| formula | symmetry | system | experiment | theory | remark | result |
|---|---|---|---|---|---|---|
| HgCdSeTe | P3m1, trigonal | - | - | GGA-PBE | doubtful | elastic constant C44 10.94 GPa; Poisson's ratio (Hill average) 0.357; longitudinal speed of sound in a polycrystal 2.907 km/s; transverse speed of sound in a polycrystal 1.371 km/s; elastic Debye temperature 142.7 K |
| PdTiZr2Si4 | Pm, monoclinic | +4.5% uniaxial strain along [001], other dimensions held | - | SCAN | - | density of states within about 0.2 eV of the Fermi level 0.388 states/eV per atom |
| ordered Sn0.125Ge0.125Si0.75 | R3m, rhombohedral | - | - | LAK | doubtful: it includes the strain energy of another functional's geometry | formation energy 0.10 eV per atom |
| chalcopyrite zinc germanium phosphide | I-42d, tetragonal | - | smallest direct gap 2.34 eV (300 K, reflectance spectra) | GGA-PBE | - | computed smallest direct gap 1.193 eV |
| MoNbTe4 | P-6m2, hexagonal | +2.4% biaxial strain in the (0001) plane | - | vdW-DF-cx | - | density of states within about 0.2 eV of the Fermi level 0.530 states/eV per atom |
| AlGaInP3 | P3m1, trigonal | - | - | GFN1-xTB (tight binding) | - | volume 23.1 Å³ per atom |
| ordered EuGa0.5Al1.5 | R-3m, rhombohedral | -2.25% biaxial strain in the (0001) plane | - | GGA-PBE | - | net magnetic moment 2.32 μB per atom |
| Ga4FeMnO8 | F-43m, cubic | at 9 GPa | - | LDA | doubtful | density of states within about 0.4 eV of the Fermi level 1.109 states/eV per atom |